Simulation summary

According to TASK, γ-nitrogen (N) (at 4 GPa) has a hole effective mass (harmonic mean over directions) of 3.352 mₑ.
According to GGA-PBEsol, Ca$_{2}$ScTaO$_{6}$ in #123 (remark: doubtful) has a hole effective mass (harmonic mean over directions) of 0.714 mₑ.
At the r²SCAN level, Rb$_{2}$LiPF$_{6}$ in #225 (remark: doubtful) shows a hole effective mass (harmonic mean over directions) of 2.589 mₑ.
According to LDA+U, C$_{14}$H$_{20}$MnN$_{2}$S$_{10}$ in #2 has a hole effective mass (harmonic mean over directions) of 1.537 mₑ and a highest spin moment of any atom of 4.389 μB.
At the r2SCAN+D3(BJ) level, monogermane (GeH$_{4}$) in #217 (remark: doubtful) shows a hole effective mass (harmonic mean over directions) of 1.139 mₑ.
At the r2SCAN+D3(BJ) level, C$_{22}$H$_{14}$N$_{2}$ in #14 (remark: doubtful) shows a hole effective mass (harmonic mean over directions) of 2.405 mₑ.
According to GGA-PBEsol, CsNa$_{2}$TaTeSe$_{3}$ in #8 has a hole effective mass (harmonic mean over directions) of 0.913 mₑ.
At the MGGAC level, C$_{4}$H$_{10}$ in #14 (-2.4% biaxial strain in the (001) plane) (remark: doubtful) shows a hole effective mass (harmonic mean over directions) of 3.019 mₑ.
According to SOGGA11, Al$_{3}$As$_{2}$Sb in #157 has a hole effective mass (harmonic mean over directions) of 0.270 mₑ.
At the rVV10 level, GeSSe in #46 shows a hole effective mass (harmonic mean over directions) of 1.568 mₑ.
At the r²SCAN level, an isolated sheet of PbFI (remark: doubtful) shows a hole effective mass (harmonic mean over directions) of 0.507 mₑ.
According to PBEsol+D3(BJ), 2H β-CuCNS has a hole effective mass (harmonic mean over directions) of 0.821 mₑ.